We ran DFT (r2SCAN) on the (11-20) surface of Ag3Al in R-3m (4.3 Å film) and found that its density of states N(E) averaged over approximately E_F ± 0.2 eV is 0.433 states/eV per atom.
When Ge substituting for Al in AlVO4 in F-43m (12.5% Ge) is calculated with r²SCAN+rVV10, the computed largest energy gap near the Fermi level is 3.525 eV and the computed ε(lowest unoccupied) − ε(highest occupied) is 0.000 eV.
When the (010) surface of Sr2CaIr in Pnma (4.8 Å film) is calculated with hybrid DFT (HSE06), the computed band gap is 0.00 eV.
We ran rev-vdW-DF2 on rhombohedral AlCu4Pt3 in R3m and found that its density of states N(E) averaged over approximately E_F ± 0.4 eV is 0.556 states/eV per atom.